Calculated properties

[transition-state theory on RPBE//r²SCAN+rVV10] otherwise clean germanium (001)-(2×1) surface, reaction SH* → S* + H* (decomposition of an adsorbed fragment; the group's H moves to a surface Ge atom that is two bonds from its site, and its S atom bonds to a surface Ge atom that is bonded to its site) at the two atoms of one dimer (Ge-SH and Ge-H), 2.56 nm² cell (remark: r2SCAN+rVV10 missed its lab check on barriers; may be too high, as neighbouring dimers tilt alike at a saddle; this method's largest rise lies between other states): log k (base 10, s⁻¹), 300 °C = 2.3, log k (base 10, s⁻¹), 400 °C = 3.8, log k (base 10, s⁻¹), 500 °C = 4.8
[LAK on r²SCAN geometries] amorphous indium-zinc oxide (1:1 In:Zn), O atom (bonded to 4 In; 3.93 Å from the defect) at an O vacancy with one H 4.6 Å away (charge -1; as H on metal; the missing O was bonded to 3 In and 1 Zn; the metals nearest to the vacant site are In at 1.7 Å, In at 2.3 Å, In at 2.5 Å, In at 2.5 Å and Zn at 3.5 Å) (remark: such values missed their lab check; a learned potential made the glass; it may ionize in a larger cell; metals trap two of the electrons, and in HSE06 such forms are almost never as stable as charge +1): ¹⁷O quadrupole coupling constant (C_Q) = -1.28 MHz